{"compound": "Mn2Ir3Pt3B2", "space_group": "P4mm", "method": "DFT (PBEsol)", "remark": "doubtful: it includes the strain energy of another functional's geometry", "ΔEf [eV atom⁻¹]": 0.0}
{"compound": "monoclinic Mg3Cu5O8", "space_group": "Pm, No. 6", "method": "DFT (PBEsol)", "ΔEf [eV atom⁻¹]": -1.3}
{"compound": "MoSn2", "space_group": "P6222", "method": "DFT (PBE)", "remark": "doubtful: it includes the strain energy of another functional's geometry", "ΔEf [eV atom⁻¹]": 0.3}
{"compound": "MoNiCu", "space_group": "P3m1", "method": "DFT-LDA", "remark": "doubtful: it includes the strain energy of another functional's geometry", "ΔEf [eV atom⁻¹]": 0.3}